Calculated properties

## Co3GaC [Pm-3m], Si_Ga, substituted fraction x = 1/7
HSE results
substitution energy: -0.05 eV

## In6AlP6As [P1], S_P (site 4 of 6), substituted fraction x = 1/12
r2SCAN+rVV10 results
remark: doubtful
substitution energy: 0.25 eV

## Ba2BiTaO6 [C2/m], Lu substituting for Ba, 1 in 6
r²SCAN results
substitution energy: 0.59 eV

## Cu2InAlO4 [Imm2], Mg_Al, substituted fraction x = 1/4
PET-OMat-S (machine-learned potential) results
substitution energy: 1.19 eV

## La2Rh4NiAs3 [C222], Pb substituting for As (4-fold site), 1 in 9
mBEEF results
remark: doubtful: it includes the strain energy of another functional's geometry
substitution energy: 1.93 eV

## YNb2Pd9 [I4/mmm], Zn_Pd (site 1 of 4), substituted fraction x = 1/18
r²SCAN results
substitution energy: 0.81 eV

## Ti3Ni4 [R-3], Pt substituting for Ni (8-fold site), 1 in 16
HSE results
substitution energy: -0.99 eV

## ordered GaP0.5Sb0.5 [I-42d], S_P, substituted fraction x = 1/10
r²SCAN results
substitution energy: 0.67 eV

## Ta2Pt9In [P4/mmm], Mo_Ta, substituted fraction x = 1/4
GGA-PBEsol results
substitution energy: 2.03 eV

## PdSnF6 [P-31c], In_Pd, substituted fraction x = 1/6
r2SCAN+rVV10 results
substitution energy: -5.80 eV

## Zr3TiWSi3 [P-6c2], Sc_Zr, substituted fraction x = 1/12
r2SCAN+SOC results
substitution energy: -0.01 eV

## LaZnSi [P-6m2], Li substituting for Zn, 1 in 8
r²SCAN results
substitution energy: 0.70 eV

## Sr2Ag4BiSb3 [C222], As_Sb (4-fold site), substituted fraction x = 1/9
r²SCAN results
substitution energy: 0.10 eV

## Cu2CdSnS2Se2 [Fmm2], Ga_Sn, substituted fraction x = 1/4
HSE results
substitution energy: -0.13 eV

## GaAl2P3 [P3m1], B_Ga (site 2 of 2), substituted fraction x = 1/8
r²SCAN results
substitution energy: 1.61 eV

## Hf4NbC4 [I4/m], Mo substituting for Nb, 1 in 4
MACE-MPA-0 (machine-learned potential) results
substitution energy: 0.42 eV